First-principles data

compound; system; functional; remark; result
isolated neutral Li–Lu diatomic system; lowest-lying state found, unrestricted orbitals; scalar-relativistic ωB97M-V; unlike r2SCAN's; "net number of unpaired spins at a separation of 0.125 Å 4; net number of unpaired spins at a separation of 0.35 Å 2"
amorphous InGaZnO_x (In/Ga/Zn molar ratio 1/1/2); "O atom (bonded to 1 In, 1 Ga and 2 Zn; 3.72 Å from the defect) at interstitial H (charge +1; as a hydroxyl; nearest metals Ga at 2.4 Å, Zn at 2.5 Å, Ga at 3.2 Å, In at 3.3 Å and In at 3.6 Å)"; r2SCAN; "such values missed their lab check; a learned potential made the glass"; "¹⁷O NMR quadrupolar coupling parameter C_Q -2.94 MHz; quadrupolar asymmetry 0.81"